Simulation summary

Formula	Symmetry	Method	Remark	Formation energy [eV per atom]	expt.
InGa7P5As3	Cm	DFT-r2SCAN	-	-0.5	-
tetragonal Rh$_{4}$MnSr$_{2}$Sb$_{3}$	P$\bar{4}$m2	DFT (LDA)	not the ground state; doubtful: it includes the strain energy of another functional's geometry	-0.5	-
CaMgW2O8	I-4	DFT-HSE06	-	-2.5	-
orthorhombic InCu$_{3}$Au	Imma	optPBE-vdW	doubtful: it includes the strain energy of another functional's geometry	0.0	-
triclinic Ba$_{8}$SiGeBr$_{8}$	P$\bar{1}$	LAK	doubtful: it includes the strain energy of another functional's geometry	-2.0	-
cubic NbHfPb$_{2}$O$_{6}$	Fm$\bar{3}$m	DFT-r2SCAN	-	-2.5	-
tetragonal Ga$_{3}$InIr$_{4}$La$_{2}$	P$\bar{4}$m2	SCAN	-	-0.8	-
orthorhombic Ti$_{4}$Zr$_{2}$HfSc	Amm2	TM	doubtful: it includes the strain energy of another functional's geometry	0.0	-
monoclinic BiSn$_{4}$AsP	P2$_{1}$/m	BEEF-vdW	doubtful: it includes the strain energy of another functional's geometry	0.1	-
rhombohedral Tl$_{2}$SrBaI$_{6}$	R3	PET-OMat-S (machine-learned potential)	-	-1.4	-
NaAlSn2O6	R3	DFT-HSE06	-	-2.1	-
rhombohedral GaCoMo$_{4}$Se$_{7}$S	R3m	PET-OMat-S (machine-learned potential)	-	-0.4	-
hexagonal PdYMg	P$\bar{6}$2m	GAM	doubtful: it includes the strain energy of another functional's geometry	-0.5	-
hexagonal Al$_{3}$Ti$_{6}$C$_{2}$N	P6$_{3}$22	DFT-PBEsol	-	-1.0	-
orthorhombic Zn$_{2}$Cd$_{2}$La$_{4}$SbP$_{3}$O$_{4}$	Fmm2	DFT-PBEsol	-	-1.8	-
tetragonal Al$_{4}$Ni	I4/mmm	DFT-PBEsol	-	-0.3	-
orthorhombic Ga$_{3}$Co$_{2}$Sc	Cmcm	WC	-	-0.5	-
orthorhombic AgSr$_{4}$	Fdd2	PET-OMAD-S (machine-learned potential)	-	-0.1	-
orthorhombic WTi$_{5}$	Cmmm	WC	-	0.0	-
tetragonal WRb$_{2}$ClI$_{5}$	I4mm	PET-MAD-S 1.6 (machine-learned potential)	-	-1.0	-
orthorhombic CrSi$_{2}$	Fddd	SCAN+rVV10	doubtful: it includes the strain energy of another functional's geometry	-0.2	CrSi2 (P6222): formation enthalpy -23.1 kcal/mol (298 K)
orthorhombic Co$_{3}$Al$_{2}$NiPt$_{4}$	Amm2	DFT-r2SCAN	-	-0.5	-
monoclinic Rb$_{2}$CsI$_{3}$Br$_{6}$	C2/m	PBEsol+D3(BJ)	doubtful: it includes the strain energy of another functional's geometry	-1.6	-
tetragonal NbTi$_{2}$Mg	P4/mmm	DFT-HSE06	doubtful: it includes the strain energy of another functional's geometry	0.1	-